According to r2SCAN+rVV10, I-42m Zr3GeO8(001) on F-43m BeS(110) has an interfacial work of separation of 0.96 J m-2, a closest atomic contact across the interface of 1.60 angstrom and an interface dipole barrier of -1.29 eV.

At the r2SCAN+rVV10 with dielectric-dependent hybrid r2SCAN band edges level, a tetragonal CdGeAs2(101)/tetragonal AgGaSe2(101) heterostructure, fit 2 (remark: this method missed its lab check) shows a hole barrier from CdGeAs2 into AgGaSe2 of 0.49 eV and an electron barrier from AgGaSe2 into CdGeAs2 of -0.66 eV.

At the r2SCAN+rVV10 with HSE06 band edges level, a tetragonal GeO2(110)/tetragonal ZnGeAs2(101) heterostructure shows a hole barrier from GeO2 into ZnGeAs2 of -3.42 eV and an electron barrier from ZnGeAs2 into GeO2 of -0.69 eV.

At the r2SCAN with HSE06 band edges level, Ge(110) covered by Mg2Er (remark: this method failed its lab check; 4f levels left out) shows an n-type Schottky barrier of 0.66 eV and a p-type Schottky barrier of -0.01 eV.

According to r2SCAN+rVV10, the cubic YbHg(100)/rhombohedral IrF3(01-12) interface has a closest atomic contact across the interface of 2.22 angstrom and an interface dipole barrier of -4.01 eV.

At the r2SCAN+rVV10 level, the hexagonal ZnS(10-10) [4H polytype]/tetragonal KrF2(101) interface shows an interfacial work of separation of 0.87 J m-2, a closest atomic contact across the interface of 1.81 angstrom and an interface dipole barrier of -0.66 eV.

At the r2SCAN meta-GGA level, crystalline Ta3Pt on amorphous Al2O3 with 2 O/nm² between them (remark: a learned potential made the glass; this method failed its lab check) shows an eWF of 4.248 eV.

At the r2SCAN+rVV10 level, the bcc Li(110)/rhombohedral B6P(10-11) interface (remark: this method failed a lab check: work of separation) shows an interfacial work of separation of 2.94 J m-2.

At the r2SCAN+rVV10 with HSE06 band edges level, CsCl-type HoHg(100) on a cubic Mg3NF3(100) substrate (remark: this method failed a lab check: a barrier's change between two metals on one substrate; 4f levels left out) shows an n-type Schottky barrier of 1.55 eV and a p-type Schottky barrier of 3.93 eV.

According to r2SCAN+rVV10 with HSE06 band edges, Cu(111)/rutile-type MgF2(100) has an n-type Schottky barrier of 2.75 eV.

According to r2SCAN+rVV10, the monoclinic As2Te3(100)/orthorhombic LaAsTe(100) interface has an interfacial work of separation of 0.98 J m-2, a closest atomic contact across the interface of 3.11 angstrom and an interface dipole barrier of 2.08 eV.

At the r2SCAN+rVV10 level, the ferroelectric orthorhombic HfO2(100)/tetragonal WSi2(001) interface (remark: this method missed its lab check) shows a film's out-of-plane static permittivity of 18.5.

At the r2SCAN+rVV10 level, P3121 GeO2(10-11) on R-3m BaTiF6(01-12) shows an interfacial work of separation of 0.43 J m-2, a closest atomic contact across the interface of 1.81 angstrom and an interface dipole barrier of 0.76 eV.

According to r2SCAN+rVV10 with HSE06 band edges, cubic ScPt3(100) on a trigonal Ce2N2Se(01-11) substrate (remark: this method failed a lab check: a barrier's change between two metals on one substrate) has an n-type Schottky barrier of 0.58 eV and a p-type Schottky barrier of 1.29 eV.

At the r2SCAN+rVV10 level, I-4 ZnAl2Te4(100) on Cmc21 Sr2Nb2O7(010) shows an interfacial work of separation of 0.18 J m-2, a closest atomic contact across the interface of 3.20 angstrom and an interface dipole barrier of -0.49 eV.

According to r2SCAN meta-GGA, amorphous SiO2/largely crystalline HfO2 with an oxide layer of 50% Ce and 50% Zr (remark: a learned potential made the glass) has a ΔVT of -0.404 V, a change in thickness on adding the layer of 2.827 angstrom and a per-cation energy referenced to the corresponding crystalline oxide of 0.473 eV.